We ran r²SCAN on CsRbSr₂Cl₆ [Amm2] and found that its volume is 33.3 Å³ per atom.
When Co₂₁B₆Sn₂ [Fm3̄m] is calculated with PBE, the largest spin moment on one atom is 1.750 μB.
When Ni [Fm-3m] is calculated with PBE, the bulk modulus is 192 GPa. When it is measured, the bulk modulus is 186 GPa (300 K).
We ran GFN1-xTB (tight binding) on PbGe₉ [Imm2] and found that its elastic Debye temperature is 258.3 K.
We ran PBE0 on SnSi3 [P-4m2] and found that its calculated smallest direct gap is 1.841 eV.
When GeGa4Te7 [P-3m1] is calculated with LDA, the volume is 25.5 Å³ per atom.
We ran LDA on zinc-blende RuN (remark: without LO-TO splitting) and found that its highest zone-center phonon frequency is 598 cm⁻¹.
We ran PBEsol on a nanosheet of NbSe₂ (+0.5% biaxial strain in its plane) and found that its work function is 5.60 eV.